Simulation summary

| compound | case | method | shortest bond from adsorbate Ti to surface Mo [Å] | shortest bond from adsorbate O to surface Mo [Å] | largest Ti-O bond length change upon adsorption [Å] | largest C-O bond length change upon adsorption [Å] |
|---|---|---|---|---|---|---|
| Ti(OMe)4 adsorbed on bare Mo(110) | intact molecule, surface coverage 0.89 nm^-2 | r²SCAN+rVV10 | 2.64 | 2.14 | 0.193 | 0.016 |